First-principles data

Crystal	System	Method	Remark	Result
Ta_4 cluster on the clean W-terminated WC(0001) surface	energetically best mounded or standing shape	r²SCAN+rVV10	-	minimum Ta-Ta interatomic distance in the cluster 2.46 Å; nearest-neighbor distance to a surface W atom 2.72 Å; q<sub>B</sub>(cluster) 0.73 e; total Hirshfeld spin moment of the cluster 0.0 Bohr magnetons; adhesion energy of the cluster to the support, without cluster relaxation energy (positive = attractive) 14.38 eV
gaseous AlCpI2	partial pressure 10 Pa in 100 Pa of N<sub>2</sub>	unimolecular rate theory on ωB97M-V//PBE0-D3(BJ)	this method missed its lab check on main-group rates	log10 of the upper limit to the total single-step unimolecular decomposition rate in s⁻¹ at 100 °C -25.8; log10 of the upper limit to the total single-step unimolecular decomposition rate in s⁻¹ at 200 °C -16.5; log10 of the upper limit to the total single-step unimolecular decomposition rate in s⁻¹ at 300 °C -10.3; log10 of the upper limit to the total single-step unimolecular decomposition rate in s⁻¹ at 400 °C -6.0; temperature where the upper bound to the summed rate of one-step unimolecular decomposition pathways equals 0.01 s⁻¹ 525 °C
uncovered Pt(111) surface	reaction MoO2Cl* → MoO2* + Cl* (further dissociation; following MoO2Cl2 → MoO2Cl* + Cl*; the grafted Mo is bonded to three Pt of the surface), in-plane supercell area 1.07 nm²	transition-state theory on r²SCAN+rVV10	not checked against measurements; its electronic state is in doubt	log₁₀ of the first-order rate constant for barrier crossing at 100 °C, in s⁻¹ 3.4; log₁₀ of the first-order rate constant for barrier crossing at 200 °C, in s⁻¹ 5.4; log₁₀ of the first-order rate constant for barrier crossing at 300 °C, in s⁻¹ 6.7; log₁₀ of the first-order rate constant for barrier crossing at 400 °C, in s⁻¹ 7.6
Mg<sub>2</sub>Ni<sub>3</sub>Si Laves phase	r²SCAN geometry	DFT-PBEsol	-	ρ₀λ product along a (constant mean free path approximation) 29.1 ×10⁻¹⁶ Ω m²; c-axis ρ₀λ figure of merit in the constant-mean-free-path approximation 9.09 ×10⁻¹⁶ Ω m²; ρλ (constant λ, from direction-averaged σ) 16.8 ×10⁻¹⁶ Ω m²
C2H4 adsorbed on Al/Rh-terminated RhAl(110)	-	detailed balance with unit sticking on RPBE//rev-vdW-DF2	the same calculation in rev-vdW-DF2 missed its lab check on binding energies	log10 of the rate constant for desorption in s⁻¹ at 200 °C 12.0; log10 of the rate constant for desorption in s⁻¹ at 300 °C 12.6; log10 of the rate constant for desorption in s⁻¹ at 400 °C 13.1
amorphous mixed oxide of indium, gallium and zinc in the atomic proportions 1:3:2	Ga atom (neighbours O at 1.83, 1.85 and 1.86 Å; nearest metal Ga at 3.02 Å; 1.81 Å from the defect) at an O vacancy (charge +1; the missing O was bonded to 2 Ga and 1 Zn; nearest metals Ga at 1.8 Å, Ga at 1.9 Å, Zn at 2.7 Å, Ga at 3.5 Å and Zn at 3.6 Å)	LAK on r²SCAN geometries	a learned potential made the glass; this form is never the stable one in HSE06	s-projected atomic spin population (PAW sphere) 0.042 electrons; p-projected spin density integrated over the atomic PAW sphere 0.071 electrons; l = 2 spin population in the atom's PAW augmentation sphere 0.011 electrons
one NH<sub>3</sub> molecule interacting with a free-standing graphene sheet with a naphthalene-shaped ten-atom vacancy whose 8 edge atoms are each bonded to one H atom	-	r²SCAN+rVV10	-	change in zero-point energy on going from the free gas to the transition state for passing through 0.060 eV
the aqueous cleavage of the Si-O bond of Si(OPO(OH)2)(OSiH3)2-OSiH3 (a cluster model of SiO2) by water	3 further explicit waters, in pure water, associative path	ωB97M-V/SMD//B3LYP-D4	this method missed its lab check	electronic energy ΔE of the prereaction complex referenced to the free reactants -65.5 kJ/mol; TS1 electronic energy relative to the free reactants (Si-O bond forms) -42.1 kJ/mol; first-intermediate (adduct) electronic energy relative to the free reactants -43.5 kJ/mol; relative electronic energy of TS2 (H transfer, separated reactants as zero) -23.1 kJ/mol; electronic energy change on forming the second intermediate (an adduct) from the isolated reactants -36.7 kJ/mol; electronic energy of TS3 (H transfer) relative to the separated reactants -24.4 kJ/mol
gas-phase reaction V(O)Et3 → V(O)HEt2 + C2H4	-	CCSD(T)//PBE0-D3(BJ)	not checked against measurements	ΔH<sub>rxn</sub> at 298 K 105.1 kJ/mol
cuprite Cu<sub>2</sub>O	H–vacancy defect pair (H<sub>i</sub>–V<sub>O</sub>), charge +1, D2d but nearly Td symmetry, local vibrational mode: the highest of 2, 2-fold degenerate	RPBE at r²SCAN's lattice	the H fills the vacancy	harmonic wavenumber for a supercell of 72 lattice sites with single-k-point sampling 1329 cm-1
Ni(dmap) adsorbed on Ni(111)	dmap: 1-dimethylamino-2-propoxide	rev-vdW-DF2	this method missed its lab check	formation energy relative to Ni(s), CH<sub>4</sub>(g), H<sub>2</sub>O(g), NH<sub>3</sub>(g) and H<sub>2</sub>(g) 3.97 eV
gas-phase negative ion formation via e⁻ + GeCl<sub>3</sub>I → GeCl<sub>2</sub>I⁻ + Cl	-	B2GP-PLYP-D3(BJ)//ωB97X-D3(BJ)	not checked against measurements	minimum energy thermochemically required for the reaction at 0 K -0.12 eV